DFT results

orthorhombic Na₂O₂ [Cmce, orthorhombic] by PBEsol -> incompressibility 48 GPa